HSE06 predicts that BiTa$_{6}$O$_{30}$As$_{5}$ [P$\bar{4}$] has a calculated bandgap of 3.06 eV.